CrNi14Ge (P4/mmm) / r2SCAN / crystal density 9.08 g/cm³
Ba₄ZnGa₃ (Pmm2) / r2SCAN / crystal density 4.95 g/cm³
Ba2SrPd4Sb3 (P-4m2) / r2SCAN+rVV10 / crystal density 7.57 g/cm³
YNb2Ru3 (P4/mmm) / r2SCAN / crystal density 9.26 g/cm³